Calculations on a Zn atom (bonded to 4 O; 2.83 Å from the defect) at interstitial H (charge +1; as a hydroxyl; nearest metals Ga at 2.4 Å, Zn at 2.5 Å, Ga at 2.7 Å, Zn at 2.8 Å and In at 2.9 Å) in amorphous indium gallium zinc oxide with an atomic ratio of In:Ga:Zn = 1:1:2 with LAK on r²SCAN geometries (remark: such values missed their lab check; a learned potential made the glass) yield a ⁶⁷Zn quadrupole coupling constant (C_Q) of 5.5 MHz.

Calculations on the gas-phase proton-transfer reaction In(CH3)2F + HF → In(CH3)F2 + CH4 with transition-state theory with Eckart tunneling on PW6B95-D3(BJ)//ωB97X-D3(BJ) (remark: the same calculation in ωB97M-V missed its lab check on rates) yield a base-10 logarithm of the limiting high-pressure rate constant k∞ in cm³ molecule⁻¹ s⁻¹ at 100 °C of -17.4, a base-10 logarithm of the limiting high-pressure rate constant k∞ in cm³ molecule⁻¹ s⁻¹ at 200 °C of -16.5, a base-10 logarithm of the limiting high-pressure rate constant k∞ in cm³ molecule⁻¹ s⁻¹ at 300 °C of -15.8 and a base-10 logarithm of the limiting high-pressure rate constant k∞ in cm³ molecule⁻¹ s⁻¹ at 400 °C of -15.3.